| crystal | space group | case | theory | result | lab value |
|---|---|---|---|---|---|
| RuTe$_2$ (ruthenium ditelluride) | Pa$\bar{3}$ | - | r2SCAN meta-GGA | average LTC at 300 K excluding isotope scattering, from r2SCAN Boltzmann transport calculations 19.41 W/mK; 4ph scattering rate Γ$_{4ph}$ normalised by the total rate for heat-carrying modes at 300 K (BTE with r2SCAN force constants) 5 % | - |
| NaAg$_2$HS$_2$ | P3m1 | start: r²SCAN | G0W0 from r2SCAN | G0W0-corrected r2SCAN minimum direct band gap 1.47 eV; G₀W₀/r²SCAN gap difference E$_g$(direct) − E$_g$(fundamental) 0.00 eV | - |
| GaTeCl | Pnma | - | r2SCAN+rVV10 | volumetric mass density 4.30 g/cm^3; energy of cohesion 3.14 eV/atom | GaTeCl (phase not stated): density 4.17 g/cm³ |
| KAuI$_3$ | C2/m | - | HSE06 hybrid DFT | calculated band gap 1.0 eV | - |
| Nb2CuC | P63/mmc | - | DFT (PBEsol) | volumetric mass density 7.93 g/cm^3; DOS(E$_F$) 0.74 per eV per atom | - |
| KNb$_3$Sb$_5$ | P6/mmm | - | r2SCAN meta-GGA | mean atomic volume 30 Å^3/atom | - |
| Na3Au | Cmme | wavelength: 633, thickness: 10 | PBEsol, for the best-conducting or the mean polarisation | E$_{pl}$ of the lowest plasmon mode (best-conducting or average polarization) 7.15 eV | - |
| ReSi$_2$CN$_3$ | R3m | - | r2SCAN+rVV10 | static ε$_r$ 9 | - |
| YInSe$_2$ | R$\bar{3}$m | - | r2SCAN+rVV10 | electron effective mass m* 0.73 m_0 | - |
| ordered K$_{0.4}$Na$_{0.6}$AuH$_3$ | C2/m | - | r2SCAN meta-GGA | magnetic moment 0.0 Bohr magnetons per atom | - |
| Pb7GeS8 | P213 | - | HSE06 hybrid DFT | calculated band gap 1.7 eV | - |
| CaMg$_4$B | P$\bar{3}$m1 | - | DFT (PBEsol) | E$_{form}$ 0.0 eV/atom | - |